Computed values

| Crystal | System | Functional | Remark | Result |
|---|---|---|---|---|
| freestanding Hf0.5Zr0.5O2 membrane with (111) faces and 2 cation layers, derived from the polar oIII polymorph (Pca2_1) | polar axis c, Hf and Zr in alternate planes, with 1 × (F⁻ added on the positive face and O replaced by F on the negative face) per 45 Å² cell | r2SCAN+rVV10 | not checked against measurements | spacing between cation layers 1 and 2 (counted from the polarization's positive face) 2.945 Å |
| a free-standing (111) film of 5 cation layers cut from monoclinic (P21/c) ZrO2 | with 2 × (O replaced by NH) on each face per 49 Å² cell | r2SCAN+rVV10 | not checked against measurements | spacing between cation layers 1 and 2 (counted from the surface, mean of both faces) 2.798 Å; spacing between cation layers 2 and 3 (counted from the surface, mean of both faces) 2.841 Å |
| a free-standing (011) film of 8 cation layers cut from polar orthorhombic (Pca21) HfO2 | polar axis c, 1×2 cell, with 1 × (O²⁻ added on the positive face and O²⁻ taken off on the negative face) per 74 Å² cell | r2SCAN+rVV10 | not checked against measurements | spacing between cation layers 1 and 2 (counted from the polarization's positive face) 1.478 Å; spacing between cation layers 2 and 3 (counted from the polarization's positive face) 1.868 Å; spacing between cation layers 3 and 4 (counted from the polarization's positive face) 1.725 Å; spacing between cation layers 4 and 5 (counted from the polarization's positive face) 1.801 Å; spacing between cation layers 5 and 6 (counted from the polarization's positive face) 1.743 Å; spacing between cation layers 6 and 7 (counted from the polarization's positive face) 1.869 Å |